| Formula | Symmetry | Functional | Result |
|---|---|---|---|
| SrAl₂As₂O₇ | R32 | r2SCAN | net magnetization 0.0 μB/atom |
| Sc2GeTe4 | C2/m | HSE06 | calculated Eg^dir 1.27 eV; calculated E_gap with SO coupling 0.69 eV |
| Cr₅S₈ | C2/m | PBEsol+DMFT at 600 K with a fixed double counting, paramagnetic | DMFT spectral gap in the paramagnetic state 0.0 eV; max. local √⟨m_z²⟩ (DMFT) 3.23 Bohr magnetons; largest long-time local moment (z component, paramagnetic DMFT) 2.95 Bohr magnetons |
| Cs₂Na₄Zn₂O₅ | P4₂/mnm | r2SCAN+rVV10 | net magnetization 0.0 μB/atom |